r2SCAN+D3(BJ) predicts that a neutral S vacancy defect (Vac_S) (4-fold site) in CaSn2S5 (Pmmn) (32 atoms per supercell) has a largest shift of a host atom of 0.605 Å.
r2SCAN+SOC gives the strontia (10-11) surface (P63/mmc) (11.9 Å thick film) (remark: doubtful: it includes the strain energy of another functional's geometry) a surface energy of 1.06 J/m².
r2SCAN+D3(BJ) gives the CaYPd4Al2 (11-20) surface (P-6m2) (4.3 Å thick film) (remark: doubtful) a density of states within about 0.2 eV of the Fermi level of 0.534 states/eV per atom.
r2SCAN meta-GGA gives the Ti5GaSb2 (101) surface (I4/mcm) (9.2 Å thick film) a density of states within about 0.2 eV of the Fermi level of 1.017 states/eV per atom.
HSE06 hybrid DFT predicts that a neutral Se-on-Nb antisite in Na3NbS2Se2 (Fmm2) (32-atom cell) has a computed widest gap near the Fermi level of 1.047 eV, a computed gap between filled and empty levels of 1.034 eV, a net spin moment of the cell of 1 μB and a largest spin moment on one atom of 0.290 μB.
mTASK predicts that the (10-10) surface of Mg3Y3IrZn2 (P-62m) (18.5 Å film) has a density of states within about 0.2 eV of the Fermi level of 0.852 states/eV per atom.
r2SCAN+SOC gives the (110) surface of PtPd4Cu4 (I4/mmm) (11.4 Å film) (remark: doubtful: it includes the strain energy of another functional's geometry) a surface energy of 1.66 J/m².
r2SCAN+D3(BJ)-ATM gives neutral antisite Hf on the Ti sublattice (Hf_Ti) in a sheet of Hf2TiSe6 (36 atoms per supercell) an ionization energy of 5.70 eV.
HISS predicts that Y3Zn (P4/mmm) has a density of states within about 0.4 eV of the Fermi level of 0.917 states/eV per atom.
HSEsol predicts that the (100) surface of SrCoSi (P4/nmm) (7.7 Å film) has a work function of 3.32 eV.
r2SCAN+rVV10 gives a 2D sheet of SnGeSe4 (P2/m) (2L) an electron affinity of 5.74 eV.
r2SCAN+rVV10 predicts that the Ni2GaS3 (010) surface (Cc) (5.4 Å thick film) has a work function of 5.61 eV.
GGA-PBEsol predicts that the Ca2ScO3 (001) surface (Immm) (4.9 Å thick film) has a surface energy of 1.03 J/m².
r2SCAN+SOC predicts that the MgScPt (10-10) surface (P-62m) (12.3 Å thick film) has a work function of 3.35 eV.
GGA-PBEsol gives AlGaGeO5 (Cmc21) a volume of 10.4 Å³ per atom.
DFT-LDA predicts that Ga incorporated on the Al sublattice (Ga_Al) in C15 lanthanum dialuminide (1 out of 16) (remark: doubtful: it includes the strain energy of another functional's geometry) has a substitution energy of -0.20 eV.